{"compound": "AgCuCl2", "space_group": "P-4m2", "system": "P = 2 GPa", "method": "GFN1-xTB (tight binding)", "remark": "doubtful: it relaxed to a cell whose proportions differ from the given one's by over 8%", "lowest optical phonon at the zone centre (negative if imaginary) [cm⁻¹]": 51.42}
{"compound": "CaLiSb", "space_group": "P4/nmm", "system": "+1% equibiaxial strain in (001)", "method": "PET-OMat-S+D3(BJ) (machine-learned potential)", "lowest optical phonon at the zone centre (negative if imaginary) [cm⁻¹]": 82.22}
{"compound": "trigonal BaSi2", "space_group": "P-3m1", "system": "+3% shear strain between [11-20] and [0001]", "method": "PBE", "lowest optical phonon at the zone centre (negative if imaginary) [cm⁻¹]": 124.9}
{"compound": "Pb4SSe2Te", "space_group": "Pmm2", "method": "WC", "lowest optical phonon at the zone centre (negative if imaginary) [cm⁻¹]": -31.02}
{"compound": "MoN", "space_group": "P63/mmc", "method": "PBEsol", "lowest optical phonon at the zone centre (negative if imaginary) [cm⁻¹]": 115.3}
{"compound": "NiAgAsBr", "space_group": "R3m", "method": "PET-OMat-S (machine-learned potential)", "lowest optical phonon at the zone centre (negative if imaginary) [cm⁻¹]": 46.50}
{"compound": "delta-WN", "space_group": "P-6m2", "method": "MACE-MPA-0 (machine-learned potential)", "lowest optical phonon at the zone centre (negative if imaginary) [cm⁻¹]": 468.9}
{"compound": "MoSi2-type Al2Os", "system": "-1.6% equibiaxial strain in (001)", "method": "PBE", "lowest optical phonon at the zone centre (negative if imaginary) [cm⁻¹]": 253.5}
{"compound": "gamma-Ge3N4", "space_group": "Fd-3m", "method": "PBEsol", "lowest optical phonon at the zone centre (negative if imaginary) [cm⁻¹]": 149.0}
{"compound": "Hf2Ag", "space_group": "I4/mmm", "method": "PBEsol", "lowest optical phonon at the zone centre (negative if imaginary) [cm⁻¹]": 109.7}
{"compound": "D022 Al3Ti", "system": "-2.4% [110] uniaxial strain", "method": "PET-OMat-S (machine-learned potential)", "lowest optical phonon at the zone centre (negative if imaginary) [cm⁻¹]": 202.4}
{"compound": "TaMoN2", "space_group": "P4/mmm", "method": "PBEsol", "lowest optical phonon at the zone centre (negative if imaginary) [cm⁻¹]": -330.0}